DFT-r2SCAN run on TaN (space group P-6m2), free-standing 1.23 nm diameter [10-10] nanowire, 56 atoms per repeat, as Ta28N28, in a competing spin state with moments of up to 0.17 μB that sum to 0.24 μB (remark: magnetic here, unlike the bulk, perhaps spuriously) finished: energy per 56-atom cell relative to the spin state with moments of up to 0.31 μB summing to 1.87 μB = 0.175 eV